Computed values

[DFT-r2SCAN] InGaZnO₄ (amorphous), O atom (bonded to 3 In and 1 Zn; 3.51 Å from the defect) at interstitial H (charge -1; as a hydroxyl; nearest metals In at 2.6 Å, Zn at 2.6 Å, Ga at 2.7 Å, In at 2.7 Å and In at 2.7 Å) (remark: not checked against measurements; a learned potential made the glass; metals trap two of the electrons, and in HSE06 such forms are almost never as stable as charge +1; without the cell's charged background, about 0.2 eV higher per unit of positive charge; with the core hole its sign may differ): O 1s binding energy shift in the initial-state approximation, relative to the O mean in the pristine film = -0.56 eV, ΔEB(O 1s, initial state) with respect to the same site in the defect-free cell = -0.52 eV